1. ScHfIrCu [F-43m], (110) surface, 9.1 Å film: r2SCAN E_vac − E_F 3.84 eV
2. Sc6Ge2PS3 [C2/m, no. 12], neutral antisite sulfur on the germanium sublattice (SGe), 36-atom cell, chemical potentials of the pure elements: optPBE-vdW (remark: doubtful: it includes the strain energy of another functional's geometry) ΔE_f -2.59 eV
3. BaGa4O7 [P6_3/m, no. 176]: r2SCAN m_e* 0.31 m_e
4. Ba3ScZr2O9 [P-3m1, no. 164]: rev-vdW-DF2 mean density of states in a window of roughly ±0.4 eV centred on E_F 0.587 states/eV per atom
5. Zr3PtN [Cmcm]: HSE06 computed energy band gap 0.00 eV
6. MgCdSn4O6 [Cm, no. 8], neutral tin-site vacancy (VSn) (site 4 of 4), 36-atom cell, chemical potentials of the pure elements: r2SCAN+D3(BJ) ΔE_f 2.32 eV
7. ordered In0.5Ga0.5Cl3, nanosheet: HSE06 CBM depth below vacuum 3.57 eV
8. CoNiSi4 [Pmmn, no. 59], aluminum-for-cobalt substitution (AlCo), sublattice concentration 1/4: r2SCAN substitution energy 3.96 eV
9. V2Ir9Cu [P4/mmm, no. 123], neutral iridium-site vacancy (v_Ir) (site 4 of 4), supercell of 48 atoms: r2SCAN mean radial displacement of the defect's first coordination shell (positive outward) -0.030 Å, largest atomic shift in the host crystal 0.067 Å
10. TaCuZn2 [P4mm, no. 99], lithium-for-zinc substitution (LiZn) (next to 4 Ta and 8 Zn), sublattice concentration 1/16: HSE12 mean density of states in a window of roughly ±0.4 eV centred on E_F 0.314 states/eV per atom
11. Ga5Al2Sb7 [P1, no. 1], cadmium-for-gallium substitution (CdGa) (site 1 of 3), sublattice concentration 1/10: PET-OMat-S (machine-learned potential) substitution energy 0.45 eV
12. VCr2AlB4 [Pmmm, no. 47], neutral aluminum-site vacancy (v_Al), supercell of 32 atoms: LDA mean density of states in a window of roughly ±0.4 eV centred on E_F 0.509 states/eV per atom
13. ZnSe(11-20) slab [R3m, no. 160], 9.9 Å thick layer: HSE06 ionization energy 6.38 eV; vs measured: ZnSe (F-43m): ionisation energy 6.7 eV (approximate)
14. Ge4TeS3Se4 [P1]: PBEsol+D3(BJ) (remark: doubtful: it includes the strain energy of another functional's geometry) ΔH_mix relative to GeSSe (P21/c) and GeTeSe (P21/c) 15.31 meV/atom
15. A15 Nb3Ge [Pm-3n], Zn substituting for Ge, 1 in 8: PBEsol mean density of states in a window of roughly ±0.4 eV centred on E_F 1.121 states/eV per atom
16. RbCdBiBrCl5 [P1, no. 1]: r2SCAN volume per atom 34.2 Å³/atom
17. AuCu2(001) slab [I4_1/amd, no. 141], 17.2 Å thick layer: v2-sregTM (remark: doubtful) mean density of states in a window of roughly ±0.2 eV centred on E_F 0.364 states/eV per atom
18. Sr2InSn [P2_1/m, no. 11]: OFR2 mean density of states in a window of roughly ±0.2 eV centred on E_F 0.554 states/eV per atom
19. As10Te3 [R-3m, no. 166]: r2SCAN+D3(BJ) mean density of states in a window of roughly ±0.4 eV centred on E_F 0.153 states/eV per atom
20. Zn6S2Te3Se [P1, no. 1]: PBEsol hole effective mass (harmonic mean over directions) 0.257 m_e, ΔH_mix relative to Zn3SSe2 (Cc) and Zn3STe2 (Cc) 6.759 meV/atom
21. La4Au3Ag [Pm], Hf substituting for La (site 4 of 4), 1 in 16: r2SCAN+SOC mean density of states in a window of roughly ±0.4 eV centred on E_F 0.822 states/eV per atom
22. CaCo2BP [I4mm, no. 107], manganese-for-cobalt substitution (MnCo), sublattice concentration 1/10: SevenNet-0 (machine-learned potential) substitution energy 0.22 eV
23. Ti5GaSi2 [I4/mcm, no. 140], neutral titanium-site vacancy (VTi) (14-fold site), supercell of 32 atoms: r2SCAN mean density of states in a window of roughly ±0.4 eV centred on E_F 0.971 states/eV per atom
24. SrPb2O2Cl2 [C2/m, no. 12], nanosheet, number of layers: 3: rVV10 ionization energy 6.03 eV